DFT results

DFT (r2SCAN) run on Fe1 Rh2 Ti1 (C2/m, #12) (remark: doubtful: it relaxed to a cell whose proportions differ from the given one's by over 8%) finished: calculated electronic band gap = 0.00 eV
DFT (r2SCAN) run on Pd3 Zr1 (I4/mmm, #139), (100) face, 4.0 Å film finished: calculated electronic band gap = 0.00 eV
hybrid DFT (HSE06) run on Ga1 O3 V1 (P63/mmc, #194), (10-10) face, 10.9 Å film finished: calculated electronic band gap = 2.65 eV
hybrid DFT (HSE06) run on Be1 Si1 Te4 Tl2, (100) slab, about 8 Å thick (on the ordered crystal's own axes) finished: calculated electronic band gap = 1.05 eV